| Formula | Space group | Theory | Energy above the convex hull [meV atom⁻¹] | D_calc [g/cc] |
|---|---|---|---|---|
| BiCdO₆Pu | #163 | r2SCAN+U | 179 | 8.36 |